First-principles data

Within r²SCAN, the (10-1) surface of Sn9Sb6OSe2 [Cm] (remark: perhaps lowered by a distortion) is found to have a surface energy γ of 0.37 J/m2.

Within r²SCAN+D4, Nb2S5 [P321, #150] is found to have a layer exfoliation energy of 11.5 meV Å⁻² and an exfoliation energy excluding the vdW contribution of 5.1 meV Å⁻².

Within r²SCAN, a (001)-oriented Co3Pd2Ru surface [P21/m, #11] (remark: on (001), next to Pd) is found to have an activation barrier E_a for dissociative adsorption of H2O(g) calculated with the r2SCAN functional of 1.17 eV, a dissociation barrier of adsorbed H2O (r2SCAN) of 1.49 eV, an E_TS(H2O dissociation, r²SCAN) of 1.17 eV and a r²SCAN co-adsorption energy of adjacent H2O fragments of 0.70 eV.

Li32ScHf15N31 [Cm] was studied in r²SCAN, where its formation energy equals -1.32 eV/atom.

Within PBEsol, monoclinic Pt3Si is found to have a formation energy of -0.55 eV/atom. As measured, Pt3Si (phase not stated) has a formation enthalpy of -211 kJ/mol (298 K).

Within r²SCAN, NiTaTe2 [Pmna, #53] is found to have a fractional area of the dominant set of symmetry-equivalent faces on the Wulff polyhedron of 86 % and an elongation of the Wulff polyhedron of 1.18.

Within r²SCAN+U, HfMo2O6 [P21/c] is found to have a density ρ of 7.19 g/cm³ and a ΔE vs. competing phases of 53 meV per atom.

Within BEEF-vdW, on RPBE's structures, a (01-11)-oriented Fe2Ga surface [P-3m1, #164] (slab: large) is found to have a BEEF-vdW hydrogen adsorption energy E_ads of -0.26 eV, a BEEF-vdW chlorine adsorption energy E_ads of -1.22 eV and a BEEF-vdW adsorption energy difference (H minus Cl) of 0.96 eV.